formula, case, theory, remark, Bader charge of Rh (ground state) [e], "Bader charge of Rh (with the core hole, counting its charge) [e]"
Rh(111) (clean surface), "surface Rh atom (bonded to 9 Rh, and to Cl of the adsorbate; level with the adsorbate-free surface's top heavy atom; one of 3 alike) beside intact adsorbed SiHCl3, adsorption density 1.01 nm⁻²", r2SCAN on r2SCAN+rVV10 geometries, "at best metastable, as a reacted form is lower", -0.01, -0.12